Simulation summary

Q: What does derived from HSE06, and from the study of self-trapping (r²SCAN+rVV10, with the carrier's self-interaction removed), with any spin-orbit correction give for RbLiIn2F6 in R3m?
A: The calculated band gap (including any spin-orbit correction) minus the self-trapped hole level depth is 1.37 eV.

Task: estimate the derived from HSE06, and from the study of self-trapping (r²SCAN, with the carrier's self-interaction removed), with any spin-orbit correction result for Ba$_8$Hf$_8$O$_{23}$(O$_2$) in Pmmm.
Answer: calculated band gap (including any spin-orbit correction) minus the self-trapped hole level depth 3.40 eV

Task: estimate the derived from HSE06, and from the study of self-trapping (r²SCAN, with the carrier's self-interaction removed), with any spin-orbit correction result for K2BeS2 in Ibam.
Answer: calculated band gap (including any spin-orbit correction) minus the self-trapped hole level depth 2.94 eV

Task: estimate the derived from HSE06, and from the study of self-trapping (r²SCAN+rVV10, with the carrier's self-interaction removed), with any spin-orbit correction result for N$_3$S$_3$F$_3$ in R$\bar{3}$.
Answer: calculated band gap (including any spin-orbit correction) minus the self-trapped hole level depth 4.17 eV